{"compound": "TiHfZr2Ge4Si4", "space_group": "C2, monoclinic", "method": "PBEsol", "formation energy from the elements [eV atom⁻¹]": -0.59}
{"compound": "cristobalite silica", "space_group": "P41212, tetragonal", "method": "PW91", "remark": "doubtful: it includes the strain energy of another functional's geometry", "formation energy from the elements [eV atom⁻¹]": -2.88, "lab value": "formation enthalpy -216.9 kcal/mol (α-cristobalite, 298 K)"}